Computed values

compound & space group & method & V/N [A^3/atom] \\
\hline
tetragonal Li$_{2}$AcBS$_{4}$ & I$\bar{4}$2m, no. 121 & r2SCAN+D3(BJ)-ATM & 18.7 \\